DFT results

r²SCAN+rVV10 with HSE06 band edges run on P63mc GaN(11-20) on Fm-3m HfO2(110), fit 3 finished: VBO (GaN relative to HfO2) = 1.56 eV, CBO (GaN relative to HfO2) = -0.675 eV; vs measured: the interface of GaN with HfO2: valence band offset 0.5 eV (GaN's edge is the higher, ALD HfO2, XPS), conduction band offset 1 eV (HfO2's edge is the higher, plasma-enhanced ALD film, in situ XPS/UPS)
r2SCAN run on film of Rh2Si on BAs(110) finished: specific interface energy γi = 1.44 J/m²
r²SCAN with HSE06 band edges run on film of HfSi2 on BP(001) (remark: this method failed a lab check: a barrier's change between two contacts on one III–V crystal; this method failed a lab check: a barrier's change between two nitrides or other such compounds on Si or Ge) finished: Schottky barrier height for electrons = 1.13 eV, Schottky barrier height for holes = 0.813 eV
HSE06+SOC run on AlGaN (12.5% Al)/InAlN (18.75% In), pseudomorphic on GaN(10−10) (remark: this method failed a lab check: barrier for holes) finished: VBO (Al0.125Ga0.875N relative to In0.1875Al0.8125N) = 0.0813 eV
r²SCAN+rVV10 run on RhSi(110) on top of GeSe(100), coincidence cell 2 finished: shortest interatomic distance across the interface = 2.52 angstrom, interface dipole Δ = 0.534 eV
r²SCAN+rVV10 run on P41212 MgAs4(100) on Pnma Bi2S3(100) finished: separation work = 0.300 J/m², shortest interatomic distance across the interface = 2.57 angstrom, interface dipole Δ = 0.147 eV
r²SCAN+rVV10 run on RuSi(100) on top of SrCaGe(100) finished: separation work = 1.75 J/m², shortest interatomic distance across the interface = 2.55 angstrom, interface dipole Δ = 2.50 eV
r²SCAN+rVV10 run on cubic Co3Ni (Pm-3m), partner: MgO(001), face: (1 0 0) finished: work of adhesion Wad on MgO(001) (r2SCAN+rVV10) = 0.96 J/m²
r2SCAN run on tetragonal KNbF6 (P42/mcm) finished: density = 3.05 g cm⁻³, E_compound − E_competing phases = -36 meV atom⁻¹, atomisation energy per atom = 4.97 eV/atom
r²SCAN+rVV10 run on V2C(010) on top of AuSn(0001) finished: separation work = 2.69 J/m², shortest interatomic distance across the interface = 2.17 angstrom, interfacial contact potential = -0.459 eV
r²SCAN+rVV10 with HSE06 band edges run on bilayer with GaSe on top of Sb2Te3 finished: CBO (GaSe relative to Sb2Te3) = 1.08 eV
r²SCAN+rVV10 run on Na(110) on top of LaMg2(110) finished: separation work = 0.927 J/m², shortest interatomic distance across the interface = 3.15 angstrom, interfacial contact potential = -0.743 eV
r²SCAN+rVV10 with HSE06 band edges run on Pb(001) on baddeleyite-type ZrO2(001) finished: Schottky barrier height for electrons = 1.07 eV
r²SCAN+rVV10 run on AgAlS2(101) on top of tetragonal BaTiO3(110), coincidence cell 2 finished: separation work = 1.16 J/m², shortest interatomic distance across the interface = 1.77 angstrom, interface dipole Δ = 2.53 eV
r²SCAN+rVV10 run on ZnO(11-20) on top of CaO(100), coincidence cell 2 finished: separation work = 0.957 J/m², shortest interatomic distance across the interface = 2.00 angstrom, interface dipole Δ = 1.41 eV
HSE06 with r²SCAN's spin-orbit shift run on bilayer with PtS2 on top of PdS2 finished: calculated bandgap of PdS2 = 2.21 eV, calculated bandgap of PtS2 = 2.62 eV
r²SCAN+rVV10 run on hexagonal C(0001) on top of Sb2Te(0001) finished: separation work = 0.295 J/m², shortest interatomic distance across the interface = 3.81 angstrom, interfacial contact potential = 0.00460 eV
r²SCAN+rVV10 run on HfO2(011) [Pbca] on top of ZnO(11-20), coincidence cell 2 finished: separation work = 1.61 J/m², shortest interatomic distance across the interface = 1.96 angstrom, interface dipole Δ = -0.313 eV
r²SCAN+rVV10 run on RuO2(101) on top of tetragonal GeO2(101) finished: shortest interatomic distance across the interface = 1.90 angstrom, interface dipole Δ = -1.32 eV
r²SCAN+rVV10 with HSE06 band edges run on CuAlSe2(103)/CuInSe2(103) heterojunction finished: VBO (CuAlSe2 relative to CuInSe2) = -0.289 eV, CBO (CuAlSe2 relative to CuInSe2) = 1.28 eV
r2SCAN run on rhombohedral La2Ni16Ga (R3m) finished: modulus of rigidity (G) = 70 GPa, Young's modulus E = 181 GPa
r²SCAN+rVV10 run on trigonal Si3N4(10-10) on top of AgCl(110) finished: separation work = 1.71 J/m², shortest interatomic distance across the interface = 2.05 angstrom, interface dipole Δ = -0.643 eV
r²SCAN+rVV10 run on monolayer ZrS2 on Nb(100) (remark: the sheet didn't stay whole) finished: ideal work of separation (unrelaxed) = 3.08 J/m², out-of-plane spacing between the 2D layer and the electrode = 1.73 angstrom, contact work function = 3.70 eV, vacuum-level shift ΔE_vac upon sheet adsorption = 1.53 eV
r²SCAN+rVV10 with HSE06 band edges run on monolayer α-In2Se3 (tetrahedral In down) on Bi(0001) (remark: this method failed a lab check: a barrier's change between two contacts, against spectra) finished: Schottky barrier height for electrons = 0.361 eV, Schottky barrier height for holes = 1.18 eV